Calculated properties

## TlSbPBr in R3m, +0.8% biaxial strain in the (0001) plane
DFT (PBEsol) results
N(E) within ~0.2 eV of EF: 0.123 states/eV per atom
strain energy: 0.467 meV/atom
average in-plane stress (tensile positive): 0.363 GPa

## Fe1 Hf6 S1 Te1 in P-6, #174
DFT (LDA) results
N(E) within ~0.2 eV of EF: 0.700 states/eV per atom

## Co2 Fe1 Si6 in P-3m1, #164, -2% uniaxial strain along [0001]
DFT (PBE) results
N(E) within ~0.2 eV of EF: 0.518 states/eV per atom

## Ba1 Sb2 in P2_1/m, #11, +3% biaxial strain in the (001) plane, other dimensions held
DFT (PBEsol) results
N(E) within ~0.2 eV of EF: 0.162 states/eV per atom
strain energy: 15.50 meV/atom
average in-plane stress (tensile positive): 2.318 GPa